Simulation summary

We ran PBE+U on Sr2MnSbO6 (I4/mmm) and found that its heat of formation is -2.57 eV atom⁻¹.
When AlGaB4N6 (Pm, #6) (-1% biaxial strain in the (001) plane) is calculated with r2SCAN, the cell length a is 4.734 Å, the b-axis lattice constant is 2.738 Å, the length of lattice vector c is 6.848 Å, the ρ is 4.190 g/cm³, the nearest-neighbor distance averaged over all atoms is 1.590 Å and the shortest N nearest-neighbour distance is 1.502 Å.
When Lu2TaNbO8 (Immm, #71) (+1.2% uniaxial strain along [001]) is calculated with r2SCAN, the theoretical minimum direct band gap is 2.843 eV.
When TiTa2NbO8 (Immm, #71) (at 4 GPa) is calculated with PBEsol, the near-Fermi-level density of states (DOS, window half-width ≈ 0.4 eV) is 0.511 states/eV per atom.
We ran r2SCAN on Ta3Nb3Zn4 (Amm2) and found that its cell length a is 3.451 Å, its length of lattice vector c is 9.757 Å and its average of the 9 shortest interatomic distances from the Zn site is 2.662 Å.
We ran MACE-MPA-0 (machine-learned potential) on Pb2ZrTiO6 (Imm2, #44) (remark: without LO-TO splitting) and found that its top zone-centre optical mode is 759 cm⁻¹.
We ran PBE on Zn4Sn2SiGeO12 (R3, #146) (at 5 GPa) and found that its change in cell volume is -2.508 %.
When CoFe (Pm-3m) (at 6 GPa) is calculated with revPBE (remark: doubtful), the average electron speed at the Fermi level is 3.558 10⁵ m/s.
We ran r²SCAN+D3(BJ)-ATM on Ga7P6As (Cm, #8) and found that its volume is 20.4 Å³/atom.
When MgCd2ZnO4 (P3m1, #156) (-1.5% biaxial strain in the (11-20) plane) is calculated with HSE06@PBE, the theoretical minimum direct band gap is 1.768 eV.
We ran r²SCAN+D3(BJ) on InGa3N3As (P3m1) (remark: doubtful: the k-mesh, or the interpolation on it, may be too coarse) and found that its near-Fermi-level density of states (DOS, window half-width ≈ 0.2 eV) is 0.089 states/eV per atom.
When NaSi (C2/c) (+0.8% biaxial strain in the (001) plane) is calculated with SevenNet-l3i5+D3(BJ) (machine-learned potential), the strain energy Es is 0.335 meV per atom and the mean in-plane stress (negative in compression) is 0.302 GPa.
We ran PBE on Pb5STe4 (I4/mmm) and found that its CBM effective mass is 0.19 m0.
When ordered AlSe0.5S0.5 (R3m, #160) is calculated with SevenNet-l3i5+D3(BJ) (machine-learned potential) (remark: without LO-TO splitting), the top zone-centre optical mode is 552 cm⁻¹.
We ran MACE-MPA-0 (machine-learned potential) on Mn3HgSeSTe2 (P3m1, #156) (remark: without LO-TO splitting) and found that its top zone-centre optical mode is 284 cm⁻¹.
When a two-dimensional (2D) nanosheet of Ga3Sb2N is calculated with LDA (remark: doubtful), the workfunction is 4.63 eV.
When PtSTe (F-43m, #216) is calculated with revPBE (remark: doubtful: it includes the strain energy of another functional's geometry), the heat of formation is -0.33 eV atom⁻¹.
We ran r2SCAN on Sn4Ge2Se3Te3 (P2/m, #10) and found that its cell length a is 7.428 Å, its b-axis lattice constant is 4.291 Å, its length of lattice vector c is 10.55 Å, its ρ is 6.120 g/cm³, its nearest-neighbor distance averaged over all atoms is 3.011 Å and its cell angle beta (conventional cell) is 90.05 deg.
When sinoite (Si2N2O) (-3.6% biaxial strain in the (010) plane, other dimensions held) is calculated with PET-OMAD-S+D3(BJ) (machine-learned potential), the minimum optical phonon frequency ω_min at the Γ point (imaginary modes negative) is 203.9 cm⁻¹.
We ran PBEsol on YAlN2 (P3m1, #156) and found that its volume is 14.0 Å³/atom.
When ZrSSe (P-6m2, #187) is calculated with PBE+D3(BJ), the heat of formation is -1.35 eV atom⁻¹.
We ran HSE06 on Nd2FeScO6 (P4/mmm, #123) (on the lattice of La2FeScO6) (remark: doubtful) and found that its largest single-site spin moment (m_max) is 2.982 μ_B.
When Ho2Sc2Co7Si2 (Pbam, #55) is calculated with PBE, the heat of formation is -0.36 eV atom⁻¹.
When NbTi2Mo3N6 (P3m1, #156) is calculated with PBE, the cell length a is 2.999 Å, the length of lattice vector c is 15.48 Å, the ρ is 7.716 g/cm³, the nearest-neighbor distance averaged over all atoms is 2.137 Å, the shortest Ti nearest-neighbour distance is 2.077 Å and the distance from Ti to its farthest first-shell neighbor is 2.124 Å.